Calculations on anatase TiO2 with 1 Nd for Ti and 1 interstitial H in 16 formula units (lowest arrangement found, stress-free) with GGA-PBEsol (remark: the same calculation in r2SCAN+rVV10 missed its lab check; the rutile cell is partly reconstructed; the rutile cell can't hold a distortion that may lower it; these methods wrongly put other TiO2 phases below rutile) yield an energy relative to the rutile phase of -52.3 meV per formula unit. Calculations on Sc/V co-substituted anatase TiO2 with 1 Sc and 1 V on the Ti sublattice per 16 f.u. (most favorable arrangement found, no external stress) with r2SCAN+rVV10 (remark: this method missed its lab check; these methods wrongly put other TiO2 phases below rutile) yield an energy relative to the rutile phase of 7.9 meV per formula unit. Calculations on anatase TiO2 with 2 La for Ti and 1 W for Ti in 16 formula units (lowest arrangement found, stress-free) with LDA (remark: the same calculation in r2SCAN+rVV10 missed its lab check; the rutile cell is partly reconstructed; the rutile cell can't hold a distortion that may lower it; these methods wrongly put other TiO2 phases below rutile) yield an energy relative to the rutile phase of -34.7 meV per formula unit. With HSE06 on r2SCAN+rVV10 geometries, we obtain for anatase-phase TiO2 with vanadium substituting for 4 of the titanium atoms and 1 titanium vacancy in 16 formula units (most favorable arrangement found, no external stress) (remark: the same calculation in r2SCAN+rVV10 missed its lab check; these methods wrongly put other TiO2 phases below rutile) an energy relative to the rutile phase of -95.6 meV per formula unit.